r²SCAN+rVV10 gives a shorted capacitor of polar (Pca21) Hf0.5Zr0.5O2 (111) between Ru(0001) electrodes (6 cation planes thick, ordered alloy, hcp Ru strained to fit the film, abrupt single-domain model, polarization counted from cubic fluorite, with 1/2 O added and 1/2 H added for each outermost cation at its top interface, polarized away from the top interface, at the interface that the polarization points away from) (remark: not checked against measurements) a surface density of contacts between the film's Hf and the electrode's Ru of 8.8 per nm², a shortest contact distance between film Hf and electrode Ru atoms of 3.35 Å, a mean contact distance between the film's hafnium and the electrode's ruthenium atoms of 3.67 Å, a surface density of contacts between the film's Zr and the electrode's Ru of 4.4 per nm², a shortest contact distance between film Zr and electrode Ru atoms of 3.67 Å and a mean contact distance between the film's zirconium and the electrode's ruthenium atoms of 3.68 Å.